DFT results

1. ScCoSi (Pnma): r2SCAN, from the Fermi surface average plasma frequency ωp 1.32 eV
2. C₁₃O₄Zr₁₅ (P-3m1): DFT (r2SCAN) density 6.28 g/cm3, decomposition energy ΔEd (compound minus competing phases) 70 meV/atom, E_coh 7.56 eV/atom, electronic density of states at the Fermi level N(EF) 0.09 per eV per atom
3. Zr3(CN2)N3 (R3m): DFT (r2SCAN) (remark: the magnetic order is undecided) maximum local magnetic moment 0.34 μ_B, μ0M 0.10 T, Fermi-level spin polarization magnitude 85 %, magnetic energy difference ΔE = E_other − EFM (lowest-energy other order) -2 meV per magnetic atom
4. AsB₂P (Pna2₁): the study of doping limits (r2SCAN+rVV10, against HSE06's band edges) CBM energy minus n-type Fermi-level pinning energy -0.12 eV, EF − EV at the p-type doping limit -1.21 eV
5. T2-Al₂C₂Mg: DFT (r2SCAN) density 2.98 g/cm3, decomposition energy ΔEd (compound minus competing phases) -35 meV/atom, E_coh 5.01 eV/atom
6. Sr3Rh8O16 (Pmm2): DFT (r2SCAN) volume 13.8 Å³/atom
7. As₂Mg₇Te₁₄Zn₁₀ (Fmm2): DD-r2SCANH with spin-orbit coupling DD-r2SCANH minimum direct gap minus fundamental gap 0.02 eV
8. ScAl3O6 (Pna21): hybrid DFT (HSE06) E_f -3.27 eV/atom
9. As₄CdLa₂ (Pm): DFT (r2SCAN) bulk elastic modulus 67 GPa
10. CrNbO₄ (100) (I4₁md): DFT (r2SCAN) ionisation energy 6.43 eV
11. Li₆N₆UZr₂ (P-31m): hybrid DFT (HSE06) computed Eg 0.35 eV
12. HfNi₁₂Zn₃ (111) (Im-3m): DFT (r2SCAN) (remark: on (111), next to Hf and Ni) DFT-r2SCAN reaction barrier for N₂ dissociation starting from the free molecule and clean surface 0.95 eV, dissociation barrier of adsorbed N₂ (r2SCAN) 1.82 eV, r²SCAN transition state energy for dissociative chemisorption of N₂ 0.95 eV, r2SCAN dissociative adsorption energy of N₂ (adjacent fragments) -0.51 eV